[TM] triclinic SnGe3Se4S4 (P1): mh* (harmonic average over directions) = 0.565 m_0
[DFT-r2SCAN] monoclinic ScSbO4 (P21/c): mh* (harmonic average over directions) = 1.833 m_0
[r²SCAN+rVV10] orthorhombic Sc3InGaN5 (Imm2): mh* (harmonic average over directions) = 0.520 m_0
[PBEsol+D3] monoclinic Sn2S3Se (Cm), ultrathin sheet, thickness 1 layer: mh* (harmonic average over directions) = 0.445 m_0
[MVS] tetragonal Sr2HfTiO6 (I4/m) (remark: doubtful): mh* (harmonic average over directions) = 1.728 m_0
[mTASK] monoclinic Si3CO8 (C2) (remark: doubtful): mh* (harmonic average over directions) = 4.733 m_0
[vdW-DF2] cubic BNbO4 (F-43m) (remark: doubtful): mh* (harmonic average over directions) = 2.069 m_0
[rVV10] monoclinic W2Mo3S2Se8 (Cm): mh* (harmonic average over directions) = 0.891 m_0
[rVV10] monoclinic Nb2Sn3S6Se4 (Cm), ultrathin sheet, 2-layer stack (remark: doubtful: the gap is so narrow that the bands may be inverted): mh* (harmonic average over directions) = 0.394 m_0
[r²SCAN+D3(BJ)+SOC] monoclinic RbZnI3 (C2/m): mh* (harmonic average over directions) = 0.937 m_0
[r²SCAN+D3(BJ)] monoclinic GaAl2P3 (Cc): mh* (harmonic average over directions) = 0.320 m_0
[SCAN+rVV10] cubic MgZrIrIn (F-43m): mh* (harmonic average over directions) = 0.531 m_0
[EV93] monoclinic LaYO4 (Cm): mh* (harmonic average over directions) = 1.738 m_0
[DFT-r2SCAN] CsRbAgAuSSe (P1) (remark: doubtful: two programs disagree under PBEsol): mh* (harmonic average over directions) = 0.534 m_0
[optPBE-vdW] Ag4Cl2IBr (I-4): mh* (harmonic average over directions) = 0.665 m_0, Ag2ClBr–Ag2ClI mixing energy (I-42d endmembers as reference) = -0.222 meV atom⁻¹
[SCAN+rVV10] cubic KVCl6 (F-43m) (remark: doubtful): mh* (harmonic average over directions) = 1.959 m_0